Simulation summary

crystal	symmetry	system	theory	result
Th2CoGe2 (0 0 1) surface	C2/m, no. 12	-	r2SCAN meta-GGA	workfunction 2.93 eV
Ta2WAu	P4/mmm	-	r2SCAN meta-GGA	V/N 17.2 A^3/atom
Bi12Ga11BO48	Cmm2	no spin	HSE06 hybrid DFT	mass per unit volume 8.13 g cm⁻³
Zn28PdO30	P3, no. 143	-	r2SCAN meta-GGA	formation energy -1.54 eV per atom
PaNi	Cmcm, no. 63	-	r2SCAN meta-GGA	formation energy -0.32 eV per atom
Mg3(PO4)2	P21/c	(210) surface	r2SCAN meta-GGA	E_surf 0.78 J/m^2
BaO (barium oxide)	P63/mmc, no. 194	-	r2SCAN+rVV10	Wulff-averaged surface energy 0.78 J/m^2; surface area fraction of the dominant form on the equilibrium crystal shape 44 %; Wulff shape flatness 1; degree of elongation of the equilibrium particle shape 1.13; Wulff shape sphericity Ψ 0.95; ΔE_f (5 nm particle) -2.696 eV per atom
CaSiF6	Pn-3	-	r2SCAN meta-GGA	shear elastic modulus 19 GPa; Young's modulus E 41 GPa